Simulation summary

compound; space group; case; functional; remark; minimum Ar–Se interatomic distance in charge state +2 [Å]; minimum Ar–Ge interatomic distance in charge state -2 [Å]
Ge₄Se₃S; P1̄, #2; interstitial Ar (Arᵢ), an ordered alloy; r2SCAN+rVV10; this charge state isn't settled; 3.02; 2.87